Simulation summary

Within hybrid DFT (HSE06), an Ir_Ga center in monoclinic InGaZnO4 [P2/m, no. 10] (Ga and Zn ordered in rows, charge +1, spin 1/2, about Cs symmetry, nucleus: O with 1 Ir at 1.89 Å, 2 Zn at 2.05 to 2.07 Å and 1 Ga at 2.23 Å, 1.89 Å from the atom with the most spin) is found to have an isotropic ¹⁷O hyperfine constant A_iso of -11.3 MHz, an anisotropic part b of the ¹⁷O hyperfine interaction (A∥ = a_iso + 2b) of -21.3 MHz, a ¹⁷O NQCC of -8.65 MHz, an electric field gradient asymmetry parameter of 0.58, a spin density integrated over the atom's Voronoi cell of 0.113 electrons and a PAW-sphere s spin population of the atom of 0.002 electrons.

Within HSE06-D3(BJ)//r²SCAN+rVV10, the reaction C-H* + RuO4 → C-(RuO4·H)* at a full inhibitor layer of methanesulfonic acid (bound by MeSO3H + OH* → CH3SO3* + H2O; 0.7 per nm²) on methylated amorphous SiO2 (a model of SiOCH), with 2.8 Si-CH3 and 1.4 OH per nm² (1.45 nm² cell) (remark: not checked against measurements; one patch of a glass that a learned potential made; the slab may have a lower form) is found to have a saddle-point energy relative to the isolated reactants of 0.66 eV, a surface reaction barrier starting from the adsorbed state of 1.29 eV, a shift of the transition-state energy by the inhibitor, inhibited less uninhibited surface, each at its best site of 0.07 eV and an energy of the adsorbed products relative to the separated reactants of -1.54 eV.